Computed values

When a (100) slab of InPtMg (I4mm) (13.9 Å thick) is calculated with DFT (PBEsol), the work function is 4.0 eV.

When a (101) slab of PtCo (P4/nmm) (10.0 Å thick) is calculated with DFT (PBEsol), the work function is 5.0 eV.